Computed values

Compound  Space group  Theory  Volume per atom [Å³/atom]
MgInGa₂  Cmcm, No. 63  r²SCAN  21.0
NiPt2Cu2  C2/m  r²SCAN  13.0
SrZn2GaAl  I4mm  r²SCAN  20.5
Hf2Au2Al  Cmmm  r²SCAN  18.6
Rh₃IrZn₂  P4/mmm, No. 123  r²SCAN  13.6
Pm₆ZnSi₂S₁₄  P3, No. 143  r²SCAN  22.0
HfRh5  Cmmm  r²SCAN  14.6
LaMgPtZn₂  Imm2, No. 44  r²SCAN  20.5
CaYAlO₄  I4mm, No. 107  r²SCAN  11.2
YScPd₆  P4/mmm, No. 123  r²SCAN  16.4
CsCaHF2  P4/mmm  r²SCAN  18.7
Y3NiGa2Al3  P-62m  r²SCAN  19.4